DFT results

DFT (r2SCAN) predicts that Tm2V3Ge4 (Pnma) (remark: 4f moments left out) has a site magnetic moment (max.) of 1.39 μB, a J_s of 0.08 T, an abs(P(E_F)) of 33 % and an energy of the lowest non-ferromagnetic order relative to the ferromagnetic state of -44 meV per magnetic atom.
r2SCAN+rVV10 predicts that Rh7WSe36Cl24 (P1) (remark: the magnetic order is undecided) has a site magnetic moment (max.) of 1.30 μB, a J_s of 0.02 T and an energy of the lowest non-ferromagnetic order relative to the ferromagnetic state of 0.0 meV per magnetic atom.
hybrid DFT (HSE06) predicts that Ca2MnTaO6 (P21/m) has a site magnetic moment (max.) of 3.35 μB, a J_s of 0.00 T and an energy of the lowest non-ferromagnetic order relative to the ferromagnetic state of -3 meV per magnetic atom.
DFT (r2SCAN) gives LaYMn4Si4 (P4/mmm) a site magnetic moment (max.) of 3.39 μB, a J_s of 0.00 T, an abs(P(E_F)) of 0.00 % and an energy of the lowest non-ferromagnetic order relative to the ferromagnetic state of -106 meV per magnetic atom.
DFT (r2SCAN) gives ZrTi2Te (Cmcm) a site magnetic moment (max.) of 0.73 μB, a J_s of 0.00 T, an abs(P(E_F)) of 0.00 % and an energy of the lowest non-ferromagnetic order relative to the ferromagnetic state of -27 meV per magnetic atom.
DFT (r2SCAN) predicts that Ce2Pd9Sb3 (Cmcm) has a site magnetic moment (max.) of 0.96 μB, a J_s of 0.00 T, an abs(P(E_F)) of 0.00 % and an energy of the lowest non-ferromagnetic order relative to the ferromagnetic state of -5 meV per magnetic atom.
r2SCAN+U gives HoCrO3 (Pnma) (remark: 4f moments left out) a site magnetic moment (max.) of 2.37 μB, a J_s of 0.00 T and an energy of the lowest non-ferromagnetic order relative to the ferromagnetic state of -23 meV per magnetic atom. Measurements on it find an ordered moment of 3.4 μB (for Ho, 4.2 K, ferromagnetic component only).
r2SCAN+U predicts that Sr16MgCo7Nb8O48 (R-3) (remark: the magnetic order is undecided) has a site magnetic moment (max.) of 0.98 μB, a J_s of 0.01 T and an energy of the lowest non-ferromagnetic order relative to the ferromagnetic state of 0.0 meV per magnetic atom.
r2SCAN+U gives PbNi2V2O8 (I41cd) a site magnetic moment (max.) of 1.68 μB, a J_s of 0.00 T and an energy of the lowest non-ferromagnetic order relative to the ferromagnetic state of -14 meV per magnetic atom.
r2SCAN+rVV10 predicts that Mg4Mo2O9 (C2/c) has a site magnetic moment (max.) of 0.48 μB, a J_s of 0.15 T and an energy of the lowest non-ferromagnetic order relative to the ferromagnetic state of 2 meV per magnetic atom.
DFT (r2SCAN) predicts that Pb15Zr16VO48 (P1) has a site magnetic moment (max.) of 0.83 μB and a J_s of 0.01 T.
DFT (r2SCAN) gives Zr4Fe4Si7 (I4/mmm) a site magnetic moment (max.) of 1.73 μB, a J_s of 0.00 T, an abs(P(E_F)) of 0.00 % and an energy of the lowest non-ferromagnetic order relative to the ferromagnetic state of -44 meV per magnetic atom.
r2SCAN+U+rVV10 gives Cs3Mo2Cl9 (P63/mmc) a site magnetic moment (max.) of 2.05 μB, a J_s of 0.00 T and an energy of the lowest non-ferromagnetic order relative to the ferromagnetic state of -50 meV per magnetic atom.
DFT (r2SCAN) gives Ba5MgIr4O18 (P1) a site magnetic moment (max.) of 0.96 μB, a J_s of 0.00 T and an energy of the lowest non-ferromagnetic order relative to the ferromagnetic state of -90 meV per magnetic atom.
DFT (r2SCAN) predicts that Y2Co2O7 (Fd-3m) has a site magnetic moment (max.) of 0.94 μB, a J_s of 0.00 T and an energy of the lowest non-ferromagnetic order relative to the ferromagnetic state of -9 meV per magnetic atom.
DFT (r2SCAN) gives MnCo3Ga4 (P4/mmm) a site magnetic moment (max.) of 3.29 μB, a J_s of 0.22 T and an abs(P(E_F)) of 38 %.